Task: estimate the hybrid DFT (HSE06) result for V_O with 2 added H near the a-ZrO$_{2}$/a-SiO$_{2}$ interface (1.2 Å into the amorphous ZrO2 from interface 1) (remark: one site in one model).
Answer: net spin moment (charge state 0) 0.00 μB

Task: estimate the PBEsol ΔSCF on r²SCAN+rVV10 geometries result for a C atom (bonded to O and Mo; one of 6 alike) of intact adsorbed Mo(CO)6 on fluorinated monoclinic HfO2(001), with 7.6 bridging F per nm² (coverage 0.95 per nm²) (remark: its lab check passed, but had no case like this; one of several forms of this termination; the surface is metastable, as it has a lower form).
Answer: core-level C 1s binding energy (from the vacuum level of the adsorbate-free surface, calibrated to one measured line) 293.51 eV

Q: What does TASK give for near-interfacial V_O defect with one N atom added, a-Al$_{2}$O$_{3}$ on a-InGaZnO$_{4}$ (6.6 Å into the amorphous InGaZnO4 from interface 2) (remark: one site in one model; a metastable level in HSE06; the defect moves or rebonds away from this site; includes a wider rearrangement of the stack; an unsure charge correction; the same calculation in HSE06 missed its lab check)?
A: The transition level above valence band of amorphous InGaZnO4 (+5/+4) is 1.26 eV and the transition level above valence band of amorphous InGaZnO4 (+4/+3) is 1.43 eV.

Q: What does HSE06-D3(BJ)//r²SCAN+rVV10 give for the etch step F2(g) → F (on 1 In and 1 O) + F (on 2 In), with the surface's In-O parted (F2 breaking its F-F bond) on bare bixbyite In2O3(111) (1.78 nm² cell) (remark: not checked against measurements)?
A: The adsorption energy before reaction (negative if bound) is 0.12 eV, the reaction energy (from the separated reactants to the product) is -2.71 eV and the energy of the same dissociation (from the separated reactants to its lowest product found, which may be bonded otherwise than in the equation) is -2.98 eV.